| Formula | Case | Functional | Remark | Result |
|---|---|---|---|---|
| bare (110)-oriented tantalum surface | ordered monolayer of the carboxylic acid C12H25NO2 (R-COOH → RCOO* + ½ H2, R = 11-aminoundecyl), Γ = 5.21 molecules nm⁻², 2/cell | rev-vdW-DF2 | a carboxylate has bent over, and binds through its carbon too | no. of gauche bonds in tails 0 per cell; mean number of adsorbate–substrate bonds 8 per molecule; average O(molecule)–Ta(surface) bond distance 2.25 Å; average C(molecule)–Ta(surface) bond distance 2.53 Å |
| bare ZrN(100) | ordered monolayer of the amine C12H27N (R-NH2 → RNH2*, R = dodecyl), 3.18 molecules per nm², 1 per cell | rev-vdW-DF2 | - | no. of gauche bonds in tails 0 per cell; mean number of adsorbate–substrate bonds 1 per molecule; N_ads–Zr_surf bond distance 2.45 Å |
| clean (001) surface of monoclinic ZrO2 | ordered monolayer of the carboxylic acid C9H18O2 (R-COOH → RCOO* + H*, R = octyl, H* on a surface anion), Γ = 3.73 molecules nm⁻², 1/cell | rev-vdW-DF2 | includes a rearrangement of the surface | no. of gauche bonds in tails 0 per cell; mean number of adsorbate–substrate bonds 3 per molecule; average O(molecule)–Zr(surface) bond distance 2.37 Å |
| bare (111)-oriented iridium surface | ordered monolayer of the phosphonic acid C12H24F3O3P (R-PO(OH)2 → RPO3H* + ½ H2, R = 12,12,12-trifluorododecyl), Γ = 3.14 molecules nm⁻², 1/cell | rev-vdW-DF2 | - | no. of gauche bonds in tails 0 per cell; mean number of adsorbate–substrate bonds 2 per molecule; average O(molecule)–Ir(surface) bond distance 2.15 Å |
| fully OH-capped 4H-SiC(0001) surface, one OH per topmost Si | ordered monolayer of the aminosilane C16H37NSi (O-H* + R-SiMe2(NMe2) → O-SiMe2R* + HNMe2, R = dodecyl), Γ = 2.04 molecules nm⁻², 1/cell | rev-vdW-DF2 | on the hexagonally stacked one of this polytype's two terraces | no. of gauche bonds in tails 0 per cell; mean number of adsorbate–substrate bonds 1 per molecule; Si_ads–O_surf bond distance 1.68 Å |
| bare tetragonal SrTiO3(001), SrO-ended | ordered monolayer of the sulfonic acid C18H38O3S (R-SO3H → RSO3* + H*, R = octadecyl, H* on a surface anion), Γ = 4.95 molecules nm⁻², 3/cell | rev-vdW-DF2 | - | no. of gauche bonds in tails 0 per cell; mean number of adsorbate–substrate bonds 3.67 per molecule; average O(molecule)–Sr(surface) bond distance 2.70 Å |
| hydroxylated monoclinic HfO2(-111), with 2.3 terminal OH and 2.3 bridging OH per nm² | ordered monolayer of the aminosilane C22H49NSi (O-H* + R-SiMe2(NMe2) → O-SiMe2R* + HNMe2, R = octadecyl), 2.29 molecules per nm², 1 per cell | rev-vdW-DF2 | - | no. of gauche bonds in tails 0 per cell; mean number of adsorbate–substrate bonds 1 per molecule; Si_ads–O_surf bond distance 1.66 Å |
| bare GaN(10-10) | ordered monolayer of the phosphonic acid C11H23O3P (R-PO(OH)2 → RPO3H* + H*, R = undec-10-enyl, H* on a surface anion), 4.06 molecules per nm², 2 per cell | rev-vdW-DF2 | protons moved, so the layer isn't quite the equation's product | no. of gauche bonds in tails 0 per cell; mean number of adsorbate–substrate bonds 1.5 per molecule; average O(molecule)–Ga(surface) bond distance 1.86 Å |
| bare rutile GeO2(110) | ordered monolayer of the phosphonic acid C10H6F17O3P (R-PO(OH)2 → RPO3H* + H*, R = 1H,1H,2H,2H-perfluorodecyl, H* on a surface anion), Γ = 2.24 molecules nm⁻², 2/cell | rev-vdW-DF2 | sensitive to the slab's thickness; protons moved, so the layer isn't quite the equation's product | no. of gauche bonds in tails 0 per cell; mean number of adsorbate–substrate bonds 2 per molecule; average O(molecule)–Ge(surface) bond distance 1.93 Å |
| bare (110)-oriented molybdenum surface | ordered monolayer of the alcohol C8H18O (R-OH → RO* + ½ H2, R = octyl), Γ = 4.09 molecules nm⁻², 2/cell | rev-vdW-DF2 | - | no. of gauche bonds in tails 0 per cell; mean number of adsorbate–substrate bonds 3 per molecule; average O(molecule)–Mo(surface) bond distance 2.21 Å |